Computed values

r2SCAN meta-GGA run on LiTiSbO5 [P-1] finished: ΔEf = -2.30 eV atom⁻¹
DFT (PBE) run on Li2PdGe [F-43m] finished: mean atomic volume = 14.0 A^3/atom